* gaseous Zn(NEt2)2, name: bis(diethylamido)zinc: B2GP-PLYP-D3(BJ)//ωB97X-D3(BJ) (remark: not checked against measurements) vertical ionization energy 7.35 eV, adiabatic ionization energy 7.13 eV
* α-quartz germanium dioxide (P3121, #152), N_O center: DD-RSH-CAM (remark: this charge state isn't settled) distance from the N atom to its nearest neighbour, Ge (charge -1) 1.72 Å, displacement of the N atom from the lattice site (charge -1) 0.27 Å
* gas-phase reaction GaH2 → GaH + H: r²SCAN-D4//PBE0-D3(BJ) (remark: not checked against measurements) bond dissociation enthalpy at 298 K 185.1 kJ/mol
* bare α-Al2O3(0001), surface O atom (bonded to 5 Al; 2.2 Å below the adsorbate-free surface's top heavy atom; one of 3 alike) beside reacted Cl2 (split into Cl (on O) and Cl (on Al)), coverage 0.73 per nm²: r²SCAN ΔSCF on r²SCAN+rVV10 geometries (remark: its lab check passed, but had no case like this; other products may be lower) core-level O 1s binding energy (from the vacuum level of the adsorbate-free surface, calibrated to one measured line) 535.78 eV, core-level O 1s binding-energy shift (relative to the substrate's own line) 0.44 eV, initial-state part of the O 1s shift (relative to the substrate's own line) 0.51 eV, final-state (screening) part of the O 1s shift (relative to the substrate's own line) -0.07 eV
* diamond-cubic Ge (Fd-3m), O on Ge's site, net spin 0 μB at charge 0 and 1 μB at charge -1: DFT-r2SCAN (remark: it has rearranged away from the named sites; depends on the cell's size; from an extrapolated curve; such barriers missed their lab check, and real ones can be far lower) classical capture barrier from the configuration-coordinate curves (electron capture at charge 0) 0.16 eV, classical capture barrier from the configuration-coordinate curves (hole capture at charge -1) 0.04 eV
* a free-standing (-201) film of 6 cation layers cut from β (C2/m) Ga2O3, indexed on a 12.2 × 3.0 × 5.8 Å cell, 2×1 cell, with 2 HCl taken up on each face per 45 Å² cell: one-shot HSE06 on r²SCAN+rVV10 orbitals and geometries (remark: not checked against measurements) surface energy (mean of both faces, relative to the crystal and free HCl at 0 K) -0.32 J/m2, energy relative to the bulk β (C2/m) phase and free HCl at 0 K -74.3 meV per cation, energy change from the bare film (per HCl taken up, negative if favorable) -1.770 eV
* amorphous Si3N4 with 4.3 NH2 and 4.3 NH per nm², reaction NH2* + MeSH → SMe* + NH3 (MeSH = methanethiol), 1.16 nm² cell: optB88-vdW//r²SCAN+rVV10 (remark: r2SCAN+rVV10 missed its lab check on barriers; its edge-sharing tetrahedra may be unusually reactive; one patch of a glass that a learned potential made; the slab has a lower form) activation barrier (from the adsorbed state) 1.09 eV, transition-state energy (relative to the separated reactants) 0.42 eV
* 3-layer MoSe2 with AbA BcB CaC stacking, sites lettered from the bottom, anions in capitals: optB86b-vdW (remark: not checked against measurements) computed band gap 1.04 eV
* Al2O3 on Ge(001), model's only Ge atom bonded to three Ge and one O in the Ge in a stack: PBEsol on HSE06 geometries (remark: atoms' shifts narrowly missed their lab check; one small model of the interface) initial-state Ge 2p binding-energy shift (relative to the mean line inside the Ge) -0.15 eV
* surface-bound CNH2 on silicon-terminated NbSi2(10-12): r²SCAN+rVV10//rev-vdW-DF2 (remark: the same calculation in rev-vdW-DF2 missed its lab check; the surface itself rearranges) formation energy (against CH4(g), NH3(g) and H2(g)) 1.41 eV
* Ti at the Σ13 (431)[-111] STGB in bcc Mo, substituting for Mo 1.7 Å from the boundary plane, one solute atom per 1.01 nm²: DFT-r2SCAN (remark: this method missed its lab check) segregation energy from a substitutional site in bulk Mo (negative if bound) 0.20 eV
* H3O⁺-assisted HF attack on SiH2(NH2)–NHSiH3 (molecular model of hydrogen-rich SiN_x or polysilazane) in water with cleavage of the Si–N bond, 3 further explicit waters, etchant at 1 mol/L, its parts already together, associative path: ωB97M-V/SMD//B3LYP-D4 (remark: this method missed its lab check) electronic energy of the reactant complex relative to the separated reactants -84.3 kJ/mol, electronic energy of the first intermediate relative to the separated reactants (adduct) -100.6 kJ/mol, electronic energy of the second transition state relative to the separated reactants (4 H transfers) -70.1 kJ/mol, electronic energy of the second intermediate relative to the separated reactants (adduct) -139.8 kJ/mol, electronic energy of the third transition state relative to the separated reactants (Si-F forms and H transfer) -105.0 kJ/mol, electronic energy of the third intermediate relative to the separated reactants (adduct) -151.1 kJ/mol
* gaseous BEt3, name: triethylborane: binary-encounter-Bethe (BEB) theory on Hartree-Fock orbitals with an ωB97M-V threshold (remark: not checked against measurements) electron-impact ionization rate coefficient (Maxwellian electrons, kT = 2 eV) 3.3e-16 m³/s, electron-impact ionization rate coefficient (Maxwellian electrons, kT = 3 eV) 3e-15 m³/s, electron-impact ionization rate coefficient (Maxwellian electrons, kT = 5 eV) 2.2e-14 m³/s, electron-impact ionization rate coefficient (Maxwellian electrons, kT = 10 eV) 1.2e-13 m³/s
* bare Si(100) in the p(2×2) buckled-dimer reconstruction, S atom (bonded to O and 2 Cl) of intact adsorbed SOCl2, coverage 0.85 per nm²: HSE06 ΔSCF on r²SCAN+rVV10 geometries (remark: not checked against measurements; at best metastable, as a reacted form is lower; a bond of the surface opens; less sure, as electrons probably drifted into a level that the hole pulls down) core-level S 2p3/2 binding-energy shift (relative to S bonded to O and 2 Cl in gaseous SOCl2) -6.04 eV
* Al-doped, O-deficient Pca2_1 Hf0.5Zr0.5O2 with Al on 6.25% of cation sites and O vacancies on 1.56% (charge-compensating) plus 3.12% (uncompensated) of the O sites, stress-free, one quasi-random Hf15Zr15Al2O61 cell: DFT-PBEsol (remark: not checked against measurements) mean static permittivity (at fixed strain) 25.6, mean optical permittivity 5.69, static permittivity along the long axis a (at fixed strain) 22.1, static permittivity along b (at fixed strain) 27.5, static permittivity along the polar axis c (at fixed strain) 27.2
* amorphous SiO2 with 4.1 OH per nm², C atom (in C5H13O2Si; bonded to 3 H and O; one of 2 alike) of the adsorbed product of the step O-H* + Si(nPr)(OMe)3 → O-Si(nPr)(OMe)2* + MeOH, coverage 0.69 per nm²: r²SCAN on r²SCAN+rVV10 geometries (remark: one small patch, and a learned potential made the glass; the surface is metastable, as it has a lower form; the product may have lower forms) Bader charge of C (ground state) 0.46 e, Bader charge of C (with the core hole, counting its charge) -0.60 e, adsorbate's gain of Bader electrons with the core hole (which overstates the charge transfer) 0.08, range of the initial-state C 1s shifts over the like atoms (highest less lowest) 0.07 eV
* an interstitial O2 molecule in amorphous In-Ga-Zn oxide (In:Ga:Zn = 3:2:1), at a site beside a void where it rests at charge 0 as a triplet O2 molecule, with O bonded to Zn at 2.36 Å, and O bonded to no metal: HISS (remark: a learned potential made the glass; not checked against measurements, and a related check on crystals missed; one site in one model) transition level below conduction band (0/-2) 1.05 eV, transition level below conduction band (0/-1) 1.13 eV, transition level below conduction band (-1/-2) 0.96 eV
* gaseous TaMeCl, name: chloro(methyl)tantalum: r²SCAN-D4//ωB97X-D3(BJ) (remark: the doublet is spin-contaminated, so the true gap may differ much; a ground state's spin is unsure) electronic energy of the doublet relative to the quartet 0.04 eV
* zinc-blende Ge0.5Si0.5, In_Ge center: DFT-HSE06 (remark: a further charge may be stable; not checked against measurements) highest stable charge 0.00 e, lowest stable charge -1 e
* amorphous multicomponent oxide with In, Ga and Zn cations in a mole ratio of 1:3:2, Zn atom (neighbours O at 1.91, 1.98 and 2.05 Å; H at 1.65 Å; nearest metal Ga at 3.03 Å; 1.65 Å from the defect) at interstitial H (charge -1; as H on metal; nearest metals Zn at 1.7 Å, Zn at 1.7 Å, Zn at 2.4 Å, Zn at 3.1 Å and In at 3.1 Å): r²SCAN ΔSCF (remark: not checked against measurements; a learned potential made the glass; usually not the lowest form at this charge; without the cell's charged background, about 0.2 eV higher per unit of positive charge) core-level Zn 2p binding-energy shift (relative to its element's mean in the defect-free film) -0.21 eV
* SiH3(NiPr2) on hydroxylated monoclinic HfO2(-111) with 2.3 terminal and 2.3 bridging OH per nm², coverage 0.76 per nm², intact: r²SCAN+rVV10 shortest bond from adsorbate H to surface Hf 2.06 Å, shortest bond from adsorbate Si to surface O 1.72 Å, shortest hydrogen bond (O-H···N, from the surface's H to the acceptor) 1.67 Å, largest change in Si-H bond length on adsorption 0.220 Å, largest change in Si-N bond length on adsorption 0.042 Å, largest change in C-N bond length on adsorption 0.023 Å
* aqueous cleavage of the Si-As bond of Si(OH)3-AsH2 (a cluster model of arsenic-doped silicon) by water, 3 further explicit waters, in pure water, an alternative to the lowest path found, associative path: PBE0-D3(BJ)/SMD//B3LYP-D4 (remark: this method missed its lab check) Gibbs energy barrier at 25 °C (largest rise from the reactants or any minimum reached first) 71.2 kJ/mol
* alpha-GeTe (R3m), vanadium (V, which isn't a vacancy) on Ge's site: DD-RSH-CAM (remark: this method missed its lab check) only stable charge 0.00 e
* clean (110)-oriented RuAl surface, surface Al atom (bonded to 6 Ru and 3 Al, and to O of the adsorbate; level with the adsorbate-free surface's top heavy atom) beside reacted N2O (split into N2 (on Ru) and O (on Al and Ru)), coverage 1.00 per nm²: r²SCAN on r²SCAN+rVV10 geometries (remark: other products may be lower) Bader charge of Al (ground state) 2.04 e, Bader charge of Al (with the core hole, counting its charge) 0.99 e